With PBE0-D3(BJ), we obtain for gaseous Ni(Me-amd)2 (Me-amd: N,N'-dimethylacetamidinato) a Ni-N bond distance, center to ligand of 1.902 Å, a q(Ni) of the central atom, IAO of 0.88 e and a QTAIM atomic charge q(Ni) at the central atom of 0.95 e.

With PBE0-D3(BJ), we obtain for gaseous Ni(guan)2 (guan: N,N'-diisopropyl-2-dimethylamidoguanidinato) (remark: a ground state's spin is unsure) a Ni-N bond distance, center to ligand of 1.934 Å, a q(Ni) of the central atom, IAO of 0.91 e and a QTAIM atomic charge q(Ni) at the central atom of 0.96 e.